Calculated properties

thermal ALD of Rh on Rh(111) from Rh(EtCp)(cod), then CH3CH2I, then H2, doses: 10 Pa for 2 s then 100 Pa for 10 s then 100 Pa for 10 s, with 5 s purges, cod: 1,5-cyclooctadiene / a mean-field microkinetic model on r2SCAN+rVV10//rev-vdW-DF2 (worse than guessing on published processes) (remark: this model missed its lab check; the model has no sink for the precursor's carbon, so any that stays limits growth; the slab's lower magnetic state isn't used; no growth of Rh; that may be false, as this functional puts deposition too far uphill) / net per-cycle Rh growth at 100 °C: 0.00 atoms/nm²